Computed values

We ran LAK on 1T-WS2 (at 1 GPa) (remark: doubtful: it includes the strain energy of another functional's geometry) and found that its H − H(2H, trigonal prismatic) is 334.0 meV/atom.